DFT results

* BiAsSe (space group Pnma): r²SCAN+rVV10 rms displacement at 298 K (Se, a) 0.112 Å, rms displacement at 298 K (Se, b) 0.093 Å, rms displacement at 298 K (Se, c) 0.121 Å
* SrMn3(P2O7)2 (space group P21/c): r²SCAN+U rms displacement at 298 K (P, a) 0.072 Å, rms displacement at 298 K (P, b) 0.075 Å, rms displacement at 298 K (P, c) 0.069 Å, rms displacement at 298 K (O, a) 0.094 Å, rms displacement at 298 K (O, b) 0.095 Å, rms displacement at 298 K (O, c) 0.094 Å
* CaMn3O(PO4)3 (space group P21/m): r²SCAN+U rms displacement at 298 K (Ca, a) 0.130 Å, rms displacement at 298 K (Ca, b) 0.092 Å, rms displacement at 298 K (Ca, c) 0.090 Å, rms displacement at 298 K (Mn, a) 0.112 Å, rms displacement at 298 K (Mn, b) 0.063 Å, rms displacement at 298 K (Mn, c) 0.089 Å
* Ca5VO6 (space group C2/m): r²SCAN+U rms displacement at 298 K (Ca, a) 0.068 Å, rms displacement at 298 K (Ca, b) 0.068 Å, rms displacement at 298 K (Ca, c) 0.069 Å, rms displacement at 298 K (V, a) 0.067 Å, rms displacement at 298 K (V, b) 0.068 Å, rms displacement at 298 K (V, c) 0.067 Å
* K2Pt(NO2)4Br2 (space group P21/c): DFT (r2SCAN) rms displacement at 298 K (O, a) 0.172 Å, rms displacement at 298 K (O, b) 0.182 Å, rms displacement at 298 K (O, c) 0.181 Å
* BaInVF6 (space group P3m1): r²SCAN+U rms displacement at 298 K (F, c) 0.145 Å, rms displacement at 298 K (F, perpendicular to c) 0.145 Å
* LiTmSiO4 (space group Pnma): DFT (r2SCAN) rms displacement at 298 K (Si, a) 0.066 Å, rms displacement at 298 K (Si, b) 0.072 Å, rms displacement at 298 K (Si, c) 0.066 Å, rms displacement at 298 K (O, a) 0.086 Å, rms displacement at 298 K (O, b) 0.092 Å, rms displacement at 298 K (O, c) 0.084 Å
* CsLiCrO4 (space group P21/c): DFT (r2SCAN) rms displacement at 298 K (Cs, a) 0.173 Å, rms displacement at 298 K (Cs, b) 0.151 Å, rms displacement at 298 K (Cs, c) 0.155 Å, rms displacement at 298 K (Li, a) 0.140 Å, rms displacement at 298 K (Li, b) 0.145 Å, rms displacement at 298 K (Li, c) 0.139 Å
* Rb2CeSc2S6 (space group C2/m): r²SCAN+rVV10 rms displacement at 298 K (Rb, a) 0.153 Å, rms displacement at 298 K (Rb, b) 0.149 Å, rms displacement at 298 K (Rb, c) 0.116 Å, rms displacement at 298 K (Ce, a) 0.084 Å, rms displacement at 298 K (Ce, b) 0.081 Å, rms displacement at 298 K (Ce, c) 0.105 Å
* CaInBr3 (space group Cmcm): r²SCAN+rVV10 rms displacement at 298 K (Ca, a) 0.119 Å, rms displacement at 298 K (Ca, b) 0.160 Å, rms displacement at 298 K (Ca, c) 0.144 Å, rms displacement at 298 K (In, a) 0.198 Å, rms displacement at 298 K (In, b) 0.232 Å, rms displacement at 298 K (In, c) 0.264 Å
* Sb2Si3O9 (space group P63/m): r²SCAN+rVV10 rms displacement at 298 K (Sb, c) 0.076 Å, rms displacement at 298 K (Sb, perpendicular to c) 0.082 Å, rms displacement at 298 K (Si, c) 0.085 Å, rms displacement at 298 K (Si, perpendicular to c) 0.068 Å, rms displacement at 298 K (O, c) 0.121 Å, rms displacement at 298 K (O, perpendicular to c) 0.101 Å
* ZnWO4 (space group C2/c): r²SCAN+rVV10 rms displacement at 298 K (O, a) 0.086 Å, rms displacement at 298 K (O, b) 0.095 Å, rms displacement at 298 K (O, c) 0.090 Å
* RbZn2(HPO4)(PO4) (space group P-1): DFT (r2SCAN) rms displacement at 298 K (Rb, a) 0.148 Å, rms displacement at 298 K (Rb, b) 0.160 Å, rms displacement at 298 K (Rb, c) 0.129 Å, rms displacement at 298 K (Zn, a) 0.117 Å, rms displacement at 298 K (Zn, b) 0.104 Å, rms displacement at 298 K (Zn, c) 0.114 Å
* Na2Ca3B5O8(SO4)2(OH)2Cl (space group C2/c): DFT (r2SCAN) rms displacement at 298 K (O, a) 0.100 Å, rms displacement at 298 K (O, b) 0.108 Å, rms displacement at 298 K (O, c) 0.110 Å
* BaMn2O4 (space group P21/m): r²SCAN+U rms displacement at 298 K (Ba, a) 0.099 Å, rms displacement at 298 K (Ba, b) 0.090 Å, rms displacement at 298 K (Ba, c) 0.077 Å, rms displacement at 298 K (Mn, a) 0.061 Å, rms displacement at 298 K (Mn, b) 0.092 Å, rms displacement at 298 K (Mn, c) 0.069 Å
* Ca2ZnAsN (space group P21/m): DFT (r2SCAN) rms displacement at 298 K (Ca, a) 0.094 Å, rms displacement at 298 K (Ca, b) 0.090 Å, rms displacement at 298 K (Ca, c) 0.089 Å, rms displacement at 298 K (Zn, a) 0.081 Å, rms displacement at 298 K (Zn, b) 0.090 Å, rms displacement at 298 K (Zn, c) 0.109 Å